DFT results

With r2SCAN with HSE06 band edges, we obtain for a Br dopant on a S site in pyrite-type CdS2 (in the growth that favours it most) a formation energy with Fermi level in mid gap of 1.15 eV.
Calculations on a Zn-on-Cu antisite in stannite Cu2ZnSiTe4 (#121) with r2SCAN+rVV10 with HSE06 band edges (remark: further charges may be stable) yield a transition level above valence band (+1/0) of 1.01 eV and a transition level below conduction band (+1/0) of 0.02 eV.
With r2SCAN+rVV10, we obtain for the (100) surface of orthorhombic GeS2 (top layer a half layer of Ge, then S) a filled surface states above valence top of 0.88 eV and a tensile surface stress averaged over directions of 0.0 N/m.
With DD-RSH-CAM, we obtain for interstitial H in Ca2Pt3O8 (#166) a transition level above valence band (+1/-1) of 2.46 eV and a transition level below conduction band (+1/-1) of 1.71 eV.
Calculations on the Li self-interstitial in Li3DySb2 (#164) (in the growth that favours it most) with r2SCAN with HSE06 band edges yield a formation energy with Fermi level in mid gap of 0.68 eV.
Calculations on a random alloy of Sn0.881Hf0.119O2 (P42/mnm) with r²SCAN yield a mixing energy of 7.2 meV/atom, an interaction parameter of 0.206 eV per shared site, a density of 7.19 g/cm³ and a volume above Vegard's law of 0.1 %.
Calculations on an O monovacancy in hexagonal Y(OH)3 (#176) (in the growth that favours it most) with r2SCAN with HSE06 band edges (remark: further charges may be stable) yield a formation energy with Fermi level at valence band top (charge +2) of -3.53 eV and a formation energy with Fermi level at valence band top (charge 0) of 2.21 eV.
Calculations on the (001) surface of CuAlCOCl4 (#2) (top layer 2 Cl, then CuAlCO, from the bulk band edges) with r2SCAN+rVV10 yield an electron affinity of 2.77 eV.